## amorphous InGaZnO4, Zn atom (bonded to 4 O; 3.81 Å from the defect) at an O vacancy (charge 0; the missing O was bonded to 1 In, 1 Ga and 1 Zn; nearest metals In at 1.6 Å, Ga at 1.7 Å, Zn at 2.2 Å, Zn at 3.0 Å and Ga at 3.6 Å)
LAK on r2SCAN geometries results
remark: such values missed their lab check; a learned potential made the glass
nuclear quadrupole coupling constant C_Q of ⁶⁷Zn: 19.8 MHz